According to DFT (r2SCAN), ZnBa2Si2 (space group #12) has an EFG Vzz (Zn) of 8.11 ×10²¹ V/m², an electric field gradient asymmetry η at the zinc nucleus of 0.05, a modulus of the zinc nuclear quadrupole coupling e²Qq/h of 23.9 MHz and a highest ν_NQR(Zn) of 7.17 MHz.
At the r²SCAN+rVV10 level, C16H8F4N2 (space group #15) shows an EFG Vzz (N) of -10.0 ×10²¹ V/m², an electric field gradient asymmetry η at the nitrogen nucleus of 0.36, a modulus of the nitrogen nuclear quadrupole coupling e²Qq/h of 4.94 MHz and a highest ν_NQR(N) of 4.15 MHz.
At the r²SCAN+rVV10 level, RhLa6Sb2 (space group #189) shows an EFG Vzz (Rh) of 10.8 ×10²¹ V/m², an electric field gradient asymmetry η at the rhodium nucleus of 0.33, an EFG Vzz (Sb) of -1.82 ×10²¹ V/m², an electric field gradient asymmetry η at the antimony nucleus of 0.97, a modulus of the antimony nuclear quadrupole coupling e²Qq/h of 23.9 MHz and a highest ν_NQR(Sb) of 6.35 MHz.
According to DFT (r2SCAN), ZrCu9In2 (space group R-3m) has an EFG Vzz (Zr) of 5.34 ×10²¹ V/m², an electric field gradient asymmetry η at the zirconium nucleus of 0.00, a modulus of the zirconium nuclear quadrupole coupling e²Qq/h of 22.7 MHz, a highest ν_NQR(Zr) of 6.82 MHz, an EFG Vzz (In) of -1.68 ×10²¹ V/m² and an electric field gradient asymmetry η at the indium nucleus of 0.00.
According to DFT (r2SCAN), silver tin diselenide (space group #166) has an EFG Vzz (Ag) of 0.43 ×10²¹ V/m², an electric field gradient asymmetry η at the silver nucleus of 0.00, an EFG Vzz (Sn) of 0.52 ×10²¹ V/m², an electric field gradient asymmetry η at the tin nucleus of 0.00, an EFG Vzz (Se) of 0.27 ×10²¹ V/m² and an electric field gradient asymmetry η at the selenium nucleus of 0.00.
At the r²SCAN+U level, Cr2P3TeO12 (space group #9) shows an EFG Vzz (Te) of -101 ×10²¹ V/m² and an electric field gradient asymmetry η at the tellurium nucleus of 0.10.
At the DFT (r2SCAN) level, RhSbP (space group P21/c) shows an EFG Vzz (P) of -5.77 ×10²¹ V/m² and an electric field gradient asymmetry η at the phosphorus nucleus of 0.60.
At the DFT (r2SCAN) level, Sr2Ir3Zn9 (space group C2/c) shows an EFG Vzz (Sr) of -4.06 ×10²¹ V/m², an electric field gradient asymmetry η at the strontium nucleus of 0.65, a modulus of the strontium nuclear quadrupole coupling e²Qq/h of 29.9 MHz and a highest ν_NQR(Sr) of 4.81 MHz.
At the r²SCAN+rVV10 level, C13H14CuN4O2S (space group #2) shows an EFG Vzz (Cu) of 5.57 ×10²¹ V/m², an electric field gradient asymmetry η at the copper nucleus of 0.29, a modulus of the copper nuclear quadrupole coupling e²Qq/h of 29.6 MHz, a highest ν_NQR(Cu) of 15.0 MHz, an EFG Vzz (S) of 19.8 ×10²¹ V/m² and an electric field gradient asymmetry η at the sulfur nucleus of 0.26.
According to DFT (r2SCAN), K2F13 (space group #2) has an EFG Vzz (K) of 2.58 ×10²¹ V/m², an electric field gradient asymmetry η at the potassium nucleus of 0.92, a modulus of the potassium nuclear quadrupole coupling e²Qq/h of 3.76 MHz and a highest ν_NQR(K) of 2.13 MHz.
According to r²SCAN+rVV10, Bi6Al2Ca5 (space group #55) has an EFG Vzz (Al) of 1.11 ×10²¹ V/m², an electric field gradient asymmetry η at the aluminum nucleus of 0.26, a modulus of the aluminum nuclear quadrupole coupling e²Qq/h of 3.94 MHz and a highest ν_NQR(Al) of 1.17 MHz.
At the DFT (r2SCAN) level, GaZn4La5 (space group #123) shows an EFG Vzz (Ga) of -3.27 ×10²¹ V/m², an electric field gradient asymmetry η at the gallium nucleus of 0.00, a modulus of the gallium nuclear quadrupole coupling e²Qq/h of 13.5 MHz and a highest ν_NQR(Ga) of 6.75 MHz.